Calculated properties

Ta2Sn2S6TeSe (space group P3m1)
functional: DFT (PBE)
average DOS within approximately ±0.4 eV of the Fermi level: 0.369 states/eV per atom

ZrN (space group P63/mmc, No. 194), (10-10)-oriented surface, 5.5 Å thick
functional: DFT (r2SCAN)
average DOS within approximately ±0.2 eV of the Fermi level: 0.334 states/eV per atom

CdHg3Zn4Se8 (space group R3m, No. 160)
functional: Stillinger-Weber (force field)
atomic volume: 25.2 Å^3/atom

ScCu3In2O6 (space group C2/m, No. 12)
functional: DFT (PBE)
m_e*: 0.62 m₀